When the neon–titanium neutral-atom pair in isolation (lowest-lying electronic state obtained) is calculated with scalar-relativistic r2SCAN, the energy gap between the two lowest electronic configurations found at 0.8 Å is 0.07 eV, the energy gap between the two lowest electronic configurations found at 0.9 Å is 0.35 eV, the energy gap between the two lowest electronic configurations found at 1 Å is 0.62 eV, the energy gap between the two lowest electronic configurations found at 1.1 Å is 0.75 eV, the energy gap between the two lowest electronic configurations found at 1.2 Å is 0.59 eV and the energy gap between the two lowest electronic configurations found at 1.3 Å is 0.24 eV.

When the osmium–lead neutral-atom pair in isolation (lowest-lying electronic state obtained) is calculated with scalar-relativistic r2SCAN, the energy gap between the two lowest electronic configurations found at 0.45 Å is 0.22 eV, the energy gap between the two lowest electronic configurations found at 0.5 Å is 0.24 eV, the energy gap between the two lowest electronic configurations found at 1.6 Å is 0.17 eV, the energy gap between the two lowest electronic configurations found at 1.8 Å is 0.16 eV, the energy gap between the two lowest electronic configurations found at 2 Å is 0.09 eV and the energy gap between the two lowest electronic configurations found at 2.2 Å is 0.14 eV.

We ran scalar-relativistic r2SCAN on an isolated pair of neutral W and Tl atoms (lowest electronic state found) and found that its energy gap between the two lowest electronic configurations found at 1.1 Å is 0.22 eV, its energy gap between the two lowest electronic configurations found at 1.2 Å is 0.20 eV, its energy gap between the two lowest electronic configurations found at 1.3 Å is 0.02 eV, its energy gap between the two lowest electronic configurations found at 1.4 Å is 0.01 eV, its energy gap between the two lowest electronic configurations found at 1.5 Å is 0.43 eV and its energy gap between the two lowest electronic configurations found at 1.6 Å is 0.55 eV.

We ran scalar-relativistic r2SCAN on an isolated pair of neutral Na and Hg atoms (lowest electronic state found) and found that its energy gap between the two lowest electronic configurations found at 1.5 Å is 0.15 eV, its energy gap between the two lowest electronic configurations found at 1.6 Å is 0.21 eV, its energy gap between the two lowest electronic configurations found at 1.8 Å is 0.34 eV, its energy gap between the two lowest electronic configurations found at 2 Å is 0.48 eV, its energy gap between the two lowest electronic configurations found at 2.2 Å is 0.65 eV and its energy gap between the two lowest electronic configurations found at 2.4 Å is 0.81 eV.

We ran scalar-relativistic r2SCAN on the nitrogen–calcium neutral-atom pair in isolation (lowest-lying electronic state obtained) and found that its energy gap between the two lowest electronic configurations found at 0.15 Å is 0.44 eV, its energy gap between the two lowest electronic configurations found at 0.2 Å is 0.11 eV, its energy gap between the two lowest electronic configurations found at 0.25 Å is 0.14 eV, its energy gap between the two lowest electronic configurations found at 0.3 Å is 0.11 eV, its energy gap between the two lowest electronic configurations found at 0.35 Å is 0.90 eV and its energy gap between the two lowest electronic configurations found at 0.6 Å is 0.70 eV.

We ran scalar-relativistic r2SCAN on the zirconium–tantalum neutral-atom pair in isolation (lowest-lying electronic state obtained) and found that its energy gap between the two lowest electronic configurations found at 0.35 Å is 0.07 eV, its energy gap between the two lowest electronic configurations found at 0.4 Å is 0.49 eV, its energy gap between the two lowest electronic configurations found at 0.9 Å is 0.26 eV, its energy gap between the two lowest electronic configurations found at 1.2 Å is 0.28 eV, its energy gap between the two lowest electronic configurations found at 1.3 Å is 0.56 eV and its energy gap between the two lowest electronic configurations found at 1.5 Å is 0.81 eV.

We ran scalar-relativistic r2SCAN on the sulfur–barium neutral-atom pair in isolation (lowest-lying electronic state obtained) and found that its energy gap between the two lowest electronic configurations found at 0.3 Å is 0.32 eV, its energy gap between the two lowest electronic configurations found at 0.35 Å is 1 eV, its energy gap between the two lowest electronic configurations found at 0.45 Å is 0.18 eV, its energy gap between the two lowest electronic configurations found at 0.5 Å is 0.95 eV, its energy gap between the two lowest electronic configurations found at 0.9 Å is 0.09 eV and its energy gap between the two lowest electronic configurations found at 1 Å is 0.68 eV.

We ran scalar-relativistic r2SCAN on the cesium–thallium neutral-atom pair in isolation (lowest-lying electronic state obtained) and found that its energy gap between the two lowest electronic configurations found at 0.4 Å is 0.46 eV, its energy gap between the two lowest electronic configurations found at 0.6 Å is 0.50 eV, its energy gap between the two lowest electronic configurations found at 0.7 Å is 0.31 eV, its energy gap between the two lowest electronic configurations found at 0.8 Å is 0.47 eV, its energy gap between the two lowest electronic configurations found at 0.9 Å is 0.07 eV and its energy gap between the two lowest electronic configurations found at 1 Å is 0.65 eV.

When the neon–calcium neutral-atom pair in isolation (lowest-lying electronic state obtained) is calculated with scalar-relativistic r2SCAN, the energy gap between the two lowest electronic configurations found at 0.35 Å is 0.02 eV, the energy gap between the two lowest electronic configurations found at 0.45 Å is 0.16 eV, the energy gap between the two lowest electronic configurations found at 0.5 Å is 0.22 eV, the energy gap between the two lowest electronic configurations found at 0.7 Å is 0.80 eV, the energy gap between the two lowest electronic configurations found at 0.8 Å is 0.23 eV and the energy gap between the two lowest electronic configurations found at 0.9 Å is 0.45 eV.

When the iron–rhenium neutral-atom pair in isolation (lowest-lying electronic state obtained) is calculated with scalar-relativistic r2SCAN, the energy gap between the two lowest electronic configurations found at 0.9 Å is 0.07 eV, the energy gap between the two lowest electronic configurations found at 1.1 Å is 0.01 eV, the energy gap between the two lowest electronic configurations found at 1.2 Å is 0.28 eV, the energy gap between the two lowest electronic configurations found at 1.3 Å is 0.52 eV, the energy gap between the two lowest electronic configurations found at 1.4 Å is 0.69 eV and the energy gap between the two lowest electronic configurations found at 1.5 Å is 0.73 eV.

We ran scalar-relativistic r2SCAN on an isolated pair of neutral Fe and Cu atoms (lowest electronic state found) and found that its energy gap between the two lowest electronic configurations found at 1.3 Å is 0.05 eV, its energy gap between the two lowest electronic configurations found at 1.4 Å is 0.16 eV, its energy gap between the two lowest electronic configurations found at 1.5 Å is 0.16 eV, its energy gap between the two lowest electronic configurations found at 1.6 Å is 0.15 eV, its energy gap between the two lowest electronic configurations found at 1.8 Å is 0.13 eV and its energy gap between the two lowest electronic configurations found at 2 Å is 0.13 eV.

We ran scalar-relativistic r2SCAN on the vanadium–lanthanum neutral-atom pair in isolation (lowest-lying electronic state obtained) and found that its energy gap between the two lowest electronic configurations found at 1.8 Å is 0.35 eV, its energy gap between the two lowest electronic configurations found at 2 Å is 0.14 eV and its energy gap between the two lowest electronic configurations found at 2.2 Å is 0.03 eV.

We ran scalar-relativistic r2SCAN on the cobalt–nickel neutral-atom pair in isolation (lowest-lying electronic state obtained) and found that its energy gap between the two lowest electronic configurations found at 0.7 Å is 0.84 eV, its energy gap between the two lowest electronic configurations found at 0.9 Å is 0.51 eV, its energy gap between the two lowest electronic configurations found at 1 Å is 0.27 eV, its energy gap between the two lowest electronic configurations found at 1.1 Å is 0.54 eV, its energy gap between the two lowest electronic configurations found at 1.2 Å is 0.55 eV and its energy gap between the two lowest electronic configurations found at 1.3 Å is 0.50 eV.

We ran scalar-relativistic r2SCAN on the selenium–xenon neutral-atom pair in isolation (lowest-lying electronic state obtained) and found that its energy gap between the two lowest electronic configurations found at 2.8 Å is 0.42 eV, its energy gap between the two lowest electronic configurations found at 3 Å is 0.69 eV, its energy gap between the two lowest electronic configurations found at 3.25 Å is 0.38 eV and its energy gap between the two lowest electronic configurations found at 3.5 Å is 0.20 eV.

When an isolated pair of neutral Na and Lu atoms (lowest electronic state found) is calculated with scalar-relativistic r2SCAN, the energy gap between the two lowest electronic configurations found at 3 Å is 0.07 eV.

We ran scalar-relativistic r2SCAN on the helium–yttrium neutral-atom pair in isolation (lowest-lying electronic state obtained) and found that its energy gap between the two lowest electronic configurations found at 3.5 Å is 0.04 eV.